r2SCAN + T-matrix and Boltzmann transport gives Cr on C's site in 3C-SiC (F-43m) (charge +2, 2 unpaired electrons, Cr relaxed off the site, like an interstitial beside a vacancy, no free-carrier scattering, 1e20 defects/cm³) (remark: this method missed its lab check on dopants that give free carriers; the defect's scattering is probably a little low; leaves out scattering by the defect's spin or reorientation; may not be converged in the phonon mesh; rough, as a distortion around the defect is nearly unstable; the force constants are rough) a lattice thermal conductivity at 200 K of 180 W/(m K), a lattice thermal conductivity at 400 K of 119 W/(m K) and a lattice thermal conductivity at 600 K of 92.2 W/(m K).